First-principles data

amorphous Si3N4 with 4.3 F and 4.3 NH per nm², band of the Si-F stretch of F bonded to Si (mixed with the Si-N stretch of NH bonded to two Si; motion of the slab's own bonds; the higher in wavenumber of 2 such; 2 modes per cell), lateral cell size 1.2 nm²; rev-vdW-DF2 (remark: one small patch, and a learned potential made the glass); mean length of the stretching bonds 1.602 Å
clean Si(001)-(2×1) surface, band of the Si-H stretch of SiH2 bonded to Ge and Si (one mode per cell) at the reacting site after the step Si2H6(g) → Si2H5* + H* (at the two atoms of one dimer (bare Si and bare Ge)), lateral cell size 2.4 nm²; rev-vdW-DF2 (remark: the product may have lower forms); mean length of the stretching bonds 1.500 Å
α-cristobalite SiO2(101) slab bearing 4.9 single silanols (≡Si-OH) per square nanometer of surface, band of the antisymmetric C-H stretch of CH3 bonded to Si (4 modes per cell) at the reacting site after the step O-H* + SiMe2(NMe2)2 → O-SiMe2(NMe2)* + HNMe2, lateral cell size 1.6 nm²; r2SCAN+rVV10 (remark: the product may have lower forms); mean length of the stretching bonds 1.094 Å; Cartesian force constant between the bond's two atoms (along the bond) 30.1 eV/Å²
H/Ge(100)-(2×1) at 1 ML coverage (one H on each dimerized Ge), band of the symmetric C-H stretch of CH3 bonded to N (the lower in wavenumber of 2 such; 2 modes per cell) at the reacting site after the step Ge-H* + Hf(NEtMe)4 → Ge-Hf(NEtMe)3* + HNEtMe, lateral cell size 1.3 nm²; rev-vdW-DF2 (remark: the product may have lower forms); mean length of the stretching bonds 1.113 Å
hydroxylated α-Al2O3(0001) with a bridging OH density of 15.3 nm⁻², band of the O-H stretch of OH bonded to Hf (one mode per cell) at the reacting site after the step O-HfCl3* + H2O → O-HfCl2(OH)* + HCl (earlier: HfCl4 binds at O-H and loses Cl as HCl), lateral cell size 1.4 nm²; r2SCAN+rVV10 (remark: the product may have lower forms); mean length of the stretching bonds 0.960 Å; Cartesian force constant between the bond's two atoms (along the bond) 50.9 eV/Å²
H-covered 3C-SiC(001)-2×1, band of the Si-H stretch of SiH bonded to two C and Si (one mode per cell) at the reacting site after the step CH3(g) + H* → CH4(g) (at a surface Si atom), lateral cell size 1.5 nm²; r2SCAN+rVV10 (remark: the product may have lower forms); mean length of the stretching bonds 1.490 Å; Cartesian force constant between the bond's two atoms (along the bond) 15.9 eV/Å²
hydroxylated (-111) face of monoclinic-phase HfO2 with singly coordinated OH at 2.3 nm⁻² and bridging OH at 2.3 nm⁻², band of the Hf-O stretch of OH bonded to two Hf (mixed with the skeletal bend at Hf bonded to three Br and three O; one mode per cell) at the reacting site after the step O-H* + HfBr4 → O-HfBr3* + HBr, lateral cell size 1.3 nm²; DFT-PBEsol (remark: the product may have lower forms); mean length of the stretching bonds 2.141 Å
dimerized 2×1 (100) surface of Si0.5Ge0.5 with one hydrogen atom chemisorbed on each dimer atom, band of the symmetric Hf-Cl stretch of Cl bonded to Hf (one mode per cell) at the reacting site after the step Si-H* + HfCl4 → Si-HfCl3* + HCl, lateral cell size 1.2 nm²; r2SCAN+rVV10 (remark: one random arrangement of the alloy; the product may have lower forms); mean length of the stretching bonds 2.306 Å; Cartesian force constant between the bond's two atoms (along the bond) 15.9 eV/Å²
bare AlN(10-10), band of the Al-O stretch of O bonded to Al and Mo (mixed with the Mo-O stretch of O bonded to Al and Mo; motion of the slab's own bonds; one mode per cell) at the reacting site after the step MoO2Cl2 → MoO2Cl* + Cl*, lateral cell size 0.9 nm²; DFT-PBEsol (remark: the product may have lower forms); mean length of the stretching bonds 1.769 Å